Calculated properties

According to DFT-HSE06, In3AsO7 [C2221] has a theoretical band gap of 2.5 eV.
According to DFT-r2SCAN, tetragonal Ni-Pt compound Ni5Pt3 [P4/mmm, no. 123] has a mean Bader atomic volume of nickel of 10.3 Å^3 and a mean Bader atomic volume of platinum of 16.1 Å^3.
According to DFT-r2SCAN, YMg4S5 [I4/mmm] has an elastic shear modulus of 44.5 GPa, a Young's modulus (Y) of 112 GPa, a Poisson ratio of 0.26, a crystal density of 3.09 g/cm3, a bulk modulus under hydrostatic loading of 79.2 GPa and an elastic anisotropy (universal index) of 0.78.
At the DFT-r2SCAN level, orthorhombic chromium nickel silicide (CrNi2Si3) [Pmc21, no. 26] shows a plasma energy of 3.35 eV, an rms Fermi velocity ⟨v_F²⟩^(1/2) of 4.70 ×10⁵ m/s, a λ × ρ_0 of 21.6 ×10⁻¹⁶ Ω m², a lowest Drude plasma frequency of 1.82 eV, a max. plasma freq. of 3.96 eV and a ρλ product along the best axis of 14.9 ×10⁻¹⁶ Ω m².
According to DFT-HSE06, rhombohedral mercury cadmium fluoride (HgCdF6) [R-3, no. 148] has a maximum magnitude of the atomic-sphere moment μ(Hg) of 0.60 μ_B and a maximum magnitude of the atomic-sphere moment μ(F) of 0.23 μ_B.
At the DFT-r2SCAN level, hexagonal Ba-Sn compound BaSn3 [P63/mmc, no. 194] shows a density of states at the Fermi level with spin-orbit coupling of 0.40 per eV per atom.
At the r2SCAN+U level, monoclinic Ca2CrO3(PO4) [Cm, no. 8] shows an electron band mass of 4.30 m₀.
At the r2SCAN+U level, Tl3TiF6 [Immm] shows an electron band mass of 0.70 m₀.
According to DFT-HSE06, Ag3(AsO4)2 [P21/c] has a theoretical band gap of 1.8 eV.
At the DFT-r2SCAN level, SrCu2(SeO3)2Cl2 [P21] shows a ΔE_hull of 0.0 meV/atom, a cohesive energy of 3.93 eV atom⁻¹ and a crystal density of 4.30 g/cm3.
According to DFT-HSE06, Cs3BaPb2F9 [P-3m1] has a theoretical min. direct gap of 5.07 eV, a theoretical energy gap including spin-orbit interaction of 4.30 eV and a theoretical minimum vertical band gap in the presence of SOC of 4.30 eV.
At the DFT-r2SCAN level, Sc3Pd2Zn3 [P-62m] shows a ΔE_f of -0.6 eV atom⁻¹.